1. CaLa2B10O19 (space group No. 5): DFT-r2SCAN stiffness coefficient c44 24.2 GPa, stiffness coefficient c55 59.8 GPa, stiffness coefficient c66 79.9 GPa, stiffness coefficient c15 17.1 GPa, stiffness coefficient c25 14.8 GPa, stiffness coefficient c35 29.7 GPa
2. Mg3BiSb (space group P3m1): r2SCAN+rVV10 and r2SCAN stiffness coefficient c11 77.8 GPa, stiffness coefficient c12 38.8 GPa, stiffness coefficient c13 21.7 GPa, stiffness coefficient c33 84.3 GPa, stiffness coefficient c44 16.4 GPa, stiffness coefficient c14 -6.4 GPa
3. Mn(SO2)2(AsF6)2 (space group No. 43): r2SCAN+U and HSE06 stiffness coefficient c44 7.1 GPa, stiffness coefficient c55 6.8 GPa, stiffness coefficient c66 10.0 GPa
4. La6Ge2RuS14 (space group No. 143): DFT-r2SCAN stiffness coefficient c15 -0.4 GPa
5. K2Cu(CO3)2 (space group No. 43): r2SCAN and HSE06 stiffness coefficient c44 9.7 GPa, stiffness coefficient c55 7.2 GPa, stiffness coefficient c66 27.8 GPa
6. BaLa2Ge2S8 (space group No. 9): r2SCAN+rVV10 and r2SCAN stiffness coefficient c44 12.7 GPa, stiffness coefficient c55 11.1 GPa, stiffness coefficient c66 13.9 GPa, stiffness coefficient c15 3.2 GPa, stiffness coefficient c25 0.7 GPa, stiffness coefficient c35 1.2 GPa
7. CaIn2TiO6 (space group No. 146): DFT-r2SCAN stiffness coefficient c15 12.0 GPa
8. BaLaCuO4 (space group No. 107): r2SCAN and HSE06 stiffness coefficient c11 241 GPa, stiffness coefficient c12 72.5 GPa, stiffness coefficient c13 91.9 GPa, stiffness coefficient c33 156 GPa, stiffness coefficient c44 64.7 GPa, stiffness coefficient c66 70.6 GPa
9. CuAsO2 (space group No. 5): DFT-r2SCAN stiffness coefficient c44 36.0 GPa, stiffness coefficient c55 28.0 GPa, stiffness coefficient c66 34.3 GPa, stiffness coefficient c15 0.3 GPa, stiffness coefficient c25 -2.6 GPa, stiffness coefficient c35 -11.7 GPa
10. Ba3ThSe7 (space group No. 44): r2SCAN+rVV10 and r2SCAN stiffness coefficient c11 80.9 GPa, stiffness coefficient c12 18.7 GPa, stiffness coefficient c13 36.8 GPa, stiffness coefficient c22 84.4 GPa, stiffness coefficient c23 23.4 GPa, stiffness coefficient c33 73.0 GPa
11. LaY7O12 (space group I212121): DFT-r2SCAN stiffness coefficient c44 67.1 GPa, stiffness coefficient c55 69.8 GPa, stiffness coefficient c66 70.3 GPa
12. CdZn2Te3 (space group Cc): r2SCAN+rVV10 and r2SCAN stiffness coefficient c46 -7.1 GPa
13. GaAl2As3 (space group No. 9): DFT-r2SCAN stiffness coefficient c11 144 GPa, stiffness coefficient c12 45.1 GPa, stiffness coefficient c13 35.8 GPa, stiffness coefficient c22 144 GPa, stiffness coefficient c23 36.0 GPa, stiffness coefficient c33 153 GPa
14. SnHPO3 (space group No. 9): r2SCAN+rVV10 and r2SCAN stiffness coefficient c11 80.9 GPa, stiffness coefficient c12 13.6 GPa, stiffness coefficient c13 14.8 GPa, stiffness coefficient c22 38.3 GPa, stiffness coefficient c23 8.8 GPa, stiffness coefficient c33 42.7 GPa
15. Sr2V3O9 (space group No. 9): r2SCAN+U and HSE06 stiffness coefficient c46 -8.2 GPa
16. CsTi3O(PO4)(P2O7)2 (space group Cm): DFT-r2SCAN stiffness coefficient c46 5.1 GPa